First-principles data

formula & symmetry & system & method & remark & average outward relaxation of the first-neighbor shell around the defect [Å] & maximum atomic displacement in the host lattice [Å] \\
\hline
GaAl$_{5}$N$_{4}$P$_{2}$ & #8 & neutral Al antisite on the P site (site 2 of 2), 24-atom cell & r²SCAN & - & 0.093 & 0.298 \\
Co$_{6}$AlSi & #123 & neutral vacancy on the Co sublattice (next to 4 Al and 8 Co), 32-atom cell & PBEsol & - & 0.005 & 0.042 \\
Ba2UMnO6 & Fm-3m & neutral U-on-Mn antisite, 40-atom cell & PBEsol & - & -0.030 & 0.139 \\
TiNbZn$_{4}$ & #216 & neutral Ti antisite on the Zn site, 24-atom cell & r²SCAN & - & 0.047 & 0.055 \\
MgWPt$_{2}$ & #123 & neutral vacancy on the Pt sublattice, 32-atom cell & r²SCAN & - & -0.042 & 0.097 \\
Ga$_{6}$AlBAs$_{8}$ & #6 & neutral As antisite on the Al site, 64-atom cell & r²SCAN & - & 0.118 & 0.131 \\
Mg$_{2}$ScCu$_{9}$ & #12 & neutral vacancy on the Mg sublattice, 36-atom cell & r²SCAN & - & -0.013 & 0.160 \\
MnNi$_{2}$Al$_{4}$ & #166 & neutral vacancy on the Mn sublattice, 28-atom cell & r²SCAN & - & -0.051 & 0.162 \\
Mn$_{11}$Si$_{5}$ & #221 & neutral Mn antisite on the Si site (site 3 of 3), 32-atom cell & r²SCAN & doubtful & 0.025 & 0.056 \\
ZrPt$_{6}$Zn$_{5}$ & #12 & neutral vacancy on the Pt sublattice (next to 4 Pt, 7 Zn and 1 Zr), 36-atom cell & r²SCAN & - & -0.042 & 0.120 \\
Sr$_{3}$Ag$_{8}$In$_{3}$ & #12 & neutral vacancy on the Sr sublattice (17-fold site), 28-atom cell & r²SCAN & - & -0.037 & 0.119 \\
Mg$_{3}$VO$_{4}$ & #13 & neutral vanadium antisite on the Mg site (site 2 of 3), 32-atom cell & r²SCAN & - & 0.036 & 0.042 \\